crystal & space group & system & method & remark & surface energy [J/m2] \\
\hline
monoclinic Zn$_2$IrY$_8$(100) surface & C2/m, monoclinic & 8.4 Å thick & vdW-DF3-opt1 & doubtful: it includes the strain energy of another functional's geometry & 1.28 \\
monoclinic Hg$_2$Rb$_4$O(010) surface & C2/m, monoclinic & 6.3 Å thick & r2SCAN+D3(BJ)-ATM & - & 0.28 \\
trigonal Al$_2$CuNi$_3$Hf$_2$(11$\bar{2}$0) surface & P3m1, trigonal & 8.2 Å thick & r2SCAN+rVV10 & - & 2.49 \\
CsCl-type iron monosilicide(110) surface & - & 5.8 Å thick & HISS & doubtful: it includes the strain energy of another functional's geometry & 2.50 \\
hexagonal dinickel silicide(10$\bar{1}$0) surface & P$\bar{6}$2m, hexagonal & 22.1 Å thick & HSE03 & doubtful: it includes the strain energy of another functional's geometry & 2.24 \\
orthorhombic Ru$_2$MoNb$_3$(100) surface & Cmmm, orthorhombic & 8.9 Å thick & PBEsol & - & 2.67 \\
tetragonal Bi$_4$Y$_5$Se(100) surface & I4/m, tetragonal & 9.7 Å thick & HISS & doubtful: it includes the strain energy of another functional's geometry & 0.76 \\
cubic Ti$_3$Te(111) surface & Pm$\bar{3}$m, cubic & 14.1 Å thick & r2SCAN & - & 1.30 \\
trigonal Zr$_3$Hf$_2$N$_4$(10$\bar{1}$1) surface & P$\bar{3}$m1, trigonal & 10.9 Å thick & r2SCAN & - & 2.21 \\
rhombohedral AgPdPt$_2$Mg$_4$(11$\bar{2}$0) surface & R$\bar{3}$m, rhombohedral & 6.7 Å thick & PBEsol & - & 1.22 \\
LaRhSi2 & P21/m & (100) surface, 8.8 Å film & PBEsol & - & 1.41 \\
hexagonal TaLaSi$_3$(11$\bar{2}$0) surface & P6$_3$/mmc, hexagonal & 6.2 Å thick & r2SCAN & - & 1.66 \\
orthorhombic Bi$_2$Ti(010) surface & Fddd, orthorhombic & 10.1 Å thick & HSE06 & doubtful: it includes the strain energy of another functional's geometry & 0.79 \\
cubic InCu$_2$Zr(110) surface & Fm$\bar{3}$m, cubic & 6.7 Å thick & SG4 & doubtful: it includes the strain energy of another functional's geometry & 1.72 \\
cubic AlPtFeHf(110) surface & F$\bar{4}$3m, cubic & 6.6 Å thick & PBEsol & doubtful & 1.96 \\
tetragonal Al$_4$RhRu$_3$(110) surface & P4/mmm, tetragonal & 10.5 Å thick & r2SCAN & - & 2.44 \\
MgB2C2 & Pnnm & (001) surface, 8.3 Å film & PET-MAD-S 1.6 (machine-learned potential) & - & 2.71 \\
rhombohedral CuRu$_3$Ta$_2$Ti$_2$(11$\bar{2}$0) surface & R3m, rhombohedral & 8.7 Å thick & r2SCAN & - & 2.27 \\
Ru2GeSn & P4/mmm & (110) surface, 8.7 Å film & rVV10 & doubtful: it includes the strain energy of another functional's geometry & 1.14 \\
monoclinic CdRb$_2$SbH(010) surface & P2$_1$/m, monoclinic & 7.1 Å thick & PBEsol & - & 0.29 \\
Ni5O8 & C2/m & (100) surface, 9.0 Å film & r2SCAN & not the ground state & 0.73 \\
monoclinic cesium tetrafluoroarsenite(100) surface & C2, monoclinic & 15.2 Å thick & PET-MAD-S 1.6 (machine-learned potential) & - & 0.11 \\
orthorhombic TaTlSe$_3$(010) surface & Pnma, orthorhombic & 3.6 Å thick & r2SCAN & - & 0.21 \\
orthorhombic TiGe(001) surface & Cmcm, orthorhombic & 5.5 Å thick & vdW-DF2 & doubtful: it includes the strain energy of another functional's geometry & 0.97 \\